Simulation summary

* BiCl$_3$ in No. 62: r2SCAN+D4 (remark: without LO-TO splitting) highest Γ-point phonon frequency 308 cm-1
* PbNb(BF4)F6 in P1: r2SCAN+rVV10 (remark: without LO-TO splitting) highest Γ-point phonon frequency 1147 cm-1
* Si(BO3)Cl in P-1: r2SCAN+rVV10 (remark: without LO-TO splitting) highest Γ-point phonon frequency 1323 cm-1
* LiAgCo$_2$O$_4$ in No. 194: r2SCAN+U (remark: without LO-TO splitting) highest Γ-point phonon frequency 710 cm-1
* perovskite LuGaO$_3$: DFT-LDA (remark: without LO-TO splitting) highest Γ-point phonon frequency 673 cm-1
* Li$_3$BN$_2$ in No. 12: r2SCAN+rVV10 (remark: without LO-TO splitting) highest Γ-point phonon frequency 1727 cm-1
* Ra$_3$BaO$_4$ in No. 187: r2SCAN meta-GGA (remark: without LO-TO splitting) highest Γ-point phonon frequency 400 cm-1